At the r2SCAN level, Nb8Ti3AlMo4 (space group Pm-3m) shows a 589 nm reflectivity of 56.00 %, a RI at 589 nm of 3.162, an extinction coefficient k at 589 nm of 3.380, a RI at 193 nm of 0.844 and an extinction coefficient k at 193 nm of 2.767.

According to PBEsol, L12 Pd3Sn (biaxially strained by +3% in the (111) plane) has a 589 nm reflectivity of 69.00 %, a RI at 589 nm of 3.026, an extinction coefficient k at 589 nm of 4.779 and an extinction coefficient k at 193 nm of 1.789.

At the r2SCAN level, Au5 Ba1 Zn1 (space group No. 119) shows a 589 nm reflectivity of 64.09 %, a RI at 589 nm of 2.495, an extinction coefficient k at 589 nm of 3.947 and an extinction coefficient k at 193 nm of 1.483.

At the HSE06+BSE level, H2 Lu1 O2 S2 Y1 (space group No. 6) (biaxially strained by +1.2% in the (001) plane) shows a 589 nm reflectivity of 15.76 % and a RI at 589 nm of 2.317.

At the BEEF-vdW level, PdPtCu2O4 (space group P2/m) shows a 589 nm reflectivity of 60.67 %, a RI at 589 nm of 1.223, an extinction coefficient k at 589 nm of 2.738, a RI at 193 nm of 0.920 and an extinction coefficient k at 193 nm of 1.109.

According to PBEsol, C1 Ca6 Cl6 Te1 (space group No. 123) has a 589 nm reflectivity of 15.98 %, a RI at 589 nm of 2.212, an extinction coefficient k at 589 nm of 0.462, a RI at 193 nm of 2.110 and an extinction coefficient k at 193 nm of 0.977.

According to PBEsol, S2 Se1 Te1 Zr2 (space group No. 11) has a 589 nm reflectivity of 43.87 %, a RI at 589 nm of 2.574, an extinction coefficient k at 589 nm of 2.360, a RI at 193 nm of 1.599 and an extinction coefficient k at 193 nm of 1.847.

According to r2SCAN, As1 W1 (space group No. 62) has a 589 nm reflectivity of 51.68 %, a RI at 589 nm of 3.546, a RI at 193 nm of 2.422 and an extinction coefficient k at 193 nm of 2.705.